Simulation summary

optB88-vdW//rev-vdW-DF2 run on bond scission in cyclo[C(C(CH2)2)CHCHC(CH3)CHCH]* that forms cyclo[C(C(CH2)2)CCHC(CH3)CHCH]* and an adatom of H on Ru(10-15) (remark: the same calculation in rev-vdW-DF2 missed its lab check) finished: barrier height from the adsorbed reactant to the transition state = 0.76 eV
r2SCAN+rVV10//rev-vdW-DF2 run on transfer of the cyclo-CCHCHCHCH ligand from the Mo adatom of Mo(cyclo-CCHCHCHCH)* to the Mo(321) surface (remark: the same calculation in rev-vdW-DF2 missed its lab check) finished: barrier height from the adsorbed reactant to the transition state = 0.54 eV